HISS predicts that an As–As bonded As dangling bond with two further Ga back-bonds, close to the Al2O3-on-As-terminated GaAs(001) interface (1.2 Å into the GaAs from interface 1, the upper As-terminated (001) face of GaAs against Al2O3, total charge 0, reaction: among the atoms of As• + HCl, a step that breaks Cl-H and forms As-H) (remark: one path at one site in one model; not checked against measurements) has an energy of the initial state relative to the neutral passivated site alone and a free H atom of -1.11 eV and an energy of the final state relative to the neutral passivated site alone and a free H atom of -3.07 eV.